low-density a-InGaZnO4 model with ρ = 5.53 g·cm⁻³, O atom (bonded to 1 In, 1 Ga and 1 Zn; to 2 In, 1 Ga and 1 Zn without the defect; 2.18 Å from the defect) at an O vacancy holding one H (charge -1; as H on metal; the missing O was bonded to 2 In and 1 Ga; nearest metals In at 1.9 Å, Ga at 1.9 Å, In at 2.1 Å, Zn at 3.9 Å and Zn at 3.9 Å); HSE06 on r²SCAN geometries (remark: such values missed their lab check; a learned potential made the glass; metals trap two of the electrons, and in HSE06 such forms are almost never as stable as charge +1); nuclear quadrupole coupling constant C_Q of ¹⁷O: 3.27 MHz